First-principles data

Calculations on C_O + H near the a-Al₂O₃/bixbyite-In₂O₃(001) interface (z = 0.4 Å into amorphous Al₂O₃, with z = 0 at interface 1) with TASK (remark: one site in one model; a metastable level in HSE06; the defect moves or rebonds away from this site; includes a wider rearrangement of the stack; the same calculation in HSE06 missed its lab check) yield an E(+4/+3) − EV in bixbyite In₂O₃ of 1.28 eV.